DFT results

Task: estimate the r²SCAN result for Ni2Pd3Pt (No. 12).
Answer: formation energy 0.0 eV atom⁻¹

Q: What does HSE06 give for Li2CeNiO4 (No. 119)?
A: The computed minimum vertical gap between the valence and conduction bands is 3.95 eV.

Task: estimate the r²SCAN result for MnPtAu2 (No. 123).
Answer: reflectance at 450 nm 63 %, reflectance at 550 nm 62 %, reflectance at 633 nm 66 % and reflectance at 650 nm 67 %

Task: estimate the r²SCAN result for Ag2In (No. 63).
Answer: plasma frequency 7.86 eV, RMS Fermi velocity 12.9 ×10⁵ m/s, product of resistivity and mean free path 10.5 ×10⁻¹⁶ Ω m², smallest intraband plasma frequency 7.52 eV, ħω_p (max) 8.46 eV and ρλ product along the best axis 9.36 ×10⁻¹⁶ Ω m²

Task: estimate the r²SCAN result for Y8Ge3PSe4 (No. 166).
Answer: ħω_p (intraband, unscreened) 2.83 eV, smallest principal Drude plasma energy ħω_p 2.74 eV, lowest plasmon frequency 15.95 eV, total solar absorptance of an opaque surface 64 %, visible light transmittance of a 10 nm film 44 % and width of the hyperbolic frequency range 0.00 eV

Q: What does r2SCAN+rVV10 give for Ce6SbS12 (No. 148)?
A: The formation energy is -1.9 eV atom⁻¹.

Task: estimate the r²SCAN result for Rh5Pt6In (No. 65).
Answer: maximum ρλ over the transport axes 8.49 ×10⁻¹⁶ Ω m² and current spin polarization 19 %

Task: estimate the r²SCAN result for imiterite (Ag2HgS2) (No. 14).
Answer: Bader volume averaged over Ag sites 19.4 Å3, Bader volume averaged over Hg sites 21.6 Å3 and Bader volume averaged over S sites 21.6 Å3